Calculated properties

crystal	space group	case	theory	remark	E_surf [J/m^2]
intermetallic Fe2Ni(100) slab	C2/m	6.1 Å slab	PBE	doubtful: it includes the strain energy of another functional's geometry	1.99